Simulation summary

DFT-r2SCAN gives Nb migration by the vacancy mechanism in TiAl3 [I4/mmm] (starting from Nb on Al's site and a vacancy of Al, whose lowest pair has Nb moved to Ti's site) (remark: not checked against measurements; activation energies built on it missed their lab check) a migration barrier (within the (001) plane) of 1.62 eV, a upper bound on the migration barrier (in all three dimensions) of 2.25 eV and a top of the highest hop in which the guest moves (above the lowest guest-vacancy pair) of 1.62 eV. DFT-r2SCAN gives manganese on the zirconium site (Mn<sub>Zr</sub>) in m-zirconium dioxide (spin-polarized, total moment 4 μB at charge state -1 and 5 μB at charge state -2) (remark: this method missed its lab check) a transition level above valence band (-1/-2) of 2.39 eV and a transition level below conduction band (-1/-2) of 1.76 eV. DFT-r2SCAN predicts that antipolar orthorhombic (Pbca) HfO2 with N on 3.12% of the anion sites and F on 3.12% of the anion sites (Hf<sub>32</sub>O<sub>60</sub>N<sub>2</sub>F<sub>2</sub> cell at its equilibrium lattice parameters) (remark: not checked against measurements) has a shortest edge of the pseudocubic cell of 5.015 Å, a middle edge of the pseudocubic cell of 5.079 Å and a longest edge of the pseudocubic cell of 5.230 Å. DFT-r2SCAN predicts that an O atom (bonded to 1 In and 2 Ga; 3.41 Å from the defect) at an O vacancy (charge 0; the missing O was bonded to 3 Ga; nearest metals Ga at 1.4 Å, Ga at 1.9 Å, Ga at 2.3 Å, In at 3.4 Å and Ga at 3.7 Å) in a-In-Ga-O (cation ratio In:Ga = 1:1) (remark: not checked against measurements; a learned potential made the glass; with the core hole its sign may differ) has an initial-state O 1s binding-energy shift (relative to its element's mean in the defect-free film) of -0.05 eV and an initial-state O 1s binding-energy shift (relative to the same atom without the defect) of 0.01 eV. DFT-PBEsol gives the band of the antisymmetric deformation of GeH3 bonded to Si (mixed with the antisymmetric deformation of GeH3 bonded to Ge; 2 modes per cell) at the reacting site after the step Ge2H6(g) → GeH3* + GeH3* (at two bonded surface atoms (bare Si and bare Ge)) on (110)-oriented silicon with hydrogen surface termination outside the reaction site (1.3 nm² supercell) (remark: not checked against measurements; the product may have lower forms) an infrared intensity (per cell, field normal to the surface) of 3.6 km/mol. r²SCAN molecular dynamics predicts that the recoil ejection of GaCl from the surface of a-InGaZnO<sub>4</sub> with OH (reconstructed) + 1.7 HCl nm⁻² (outward-normal kick to GaCl (3× Ga-O surface bonds, Ga at −1.71 Å relative to the highest atom), 1.16 nm² cell area, 0 K, one trajectory, 9.045 eV recoil, fragment comprising the kicked atoms and ligands that remained bound to them, less any that dissociated) (remark: may be off, as the trajectory didn't conserve energy well; a learned potential made the glass) has a force pulling the departing fragment back (at 181.3 fs) of -0.03 eV/Å, a force pulling the departing fragment back (at 238.68 fs) of -0.51 eV/Å, a force pulling the departing fragment back (at 339.18 fs) of -1.84 eV/Å and a force pulling the departing fragment back (at 442.68 fs) of 0.16 eV/Å. r²SCAN molecular dynamics predicts that a recoiling Si atom in SiO2 (α-quartz structure, bonded to 4 O, 180-atom cell at 0 K, kicked along [-0.41 0.18 0.24 -1], 51° from pointing at a bonded neighbour, on a line that passes 1.2 Å from the O atom 1.1 Å ahead, one trajectory after a recoil of 32.6 eV) has a potential energy over the perfect crystal's (at 3.76 fs) of 4.98 eV, a potential energy over the perfect crystal's (at 5.31 fs) of 7.02 eV, a potential energy over the perfect crystal's (at 7.77 fs) of 8.27 eV, a potential energy over the perfect crystal's (at 11.35 fs) of 10.66 eV, a potential energy over the perfect crystal's (at 16.16 fs) of 14.71 eV and a potential energy over the perfect crystal's (at 25.31 fs) of 21.64 eV. r²SCAN+rVV10 gives antipolar orthorhombic (Pbca) Hf0.5Zr0.5O2 with N on 1.56% of the anion sites and F on 1.56% of the anion sites (zero pressure, one Hf<sub>16</sub>Zr<sub>16</sub>O<sub>62</sub>NF SQS) (remark: not checked against measurements) a shortest edge of the pseudocubic cell of 5.018 Å, a middle edge of the pseudocubic cell of 5.075 Å and a longest edge of the pseudocubic cell of 5.240 Å. DD-r²SCAN gives Li on Be's site next to Li on Be's site in wurtzite BeO [P63mc] (in its lowest form at each charge) (remark: not checked against measurements) a lowest principal value of the elastic dipole (positive if it expands the crystal) (charge -1, Fermi level at the valence band top) of 5.3 eV, a middle principal value of the elastic dipole (positive if it expands the crystal) (charge -1, Fermi level at the valence band top) of 19.3 eV and a highest principal value of the elastic dipole (positive if it expands the crystal) (charge -1, Fermi level at the valence band top) of 19.6 eV. RPBE ΔSCF on r²SCAN+rVV10 geometries gives a C atom (in CH3Al; bonded to 3 H and Al) of the adsorbed product of the step AlMe2* → AlMe* + Me* (earlier: AlMe3 monomer dissociates at its bond to Me) on clean W(110) surface (0.88 nm⁻² coverage) (remark: not checked against measurements; the product may have lower forms; a charge-transfer final state, so the main line may lie higher) a core-level C 1s binding-energy shift (relative to C bonded to 3 H and Al in gaseous AlMe3, after adding the adsorbate-free surface's work function) of -1.29 eV. BEEF-vdW on rescaled rev-vdW-DF2 geometries gives inward hopping of O at the Si termination of NbSi<sub>2</sub>(10-12) (θ_O = 9.8 nm⁻² (10 atoms/cell), least-bound adatom, IS: lowest on-surface minimum, FS: lowest subsurface minimum at depth ≤ 2.15 Å, rest of the adlayer still adsorbed) (remark: not checked against measurements; the layer reconstructs the surface, and other reconstructions may be lower; metastable, as a structure with one of the layer's atoms under the surface lies lower; the saddle leads to a state with another adatom moved) an overall barrier (without zero-point energy) of 2.13 eV. DFT-HSE06 gives oxygen-vacancy–fluorine complex near the amorphous HfO<sub>2</sub>/amorphous SiO<sub>2</sub> interface (model no. 2) (0.3 Å into the a-HfO<sub>2</sub> from interface 1) (remark: one site in one model; not checked against measurements) a binding energy (positive if bound) relative to interstitial F 5.5 Å into the amorphous SiO2 (Fermi level at the CBM of amorphous HfO2) of -1.08 eV.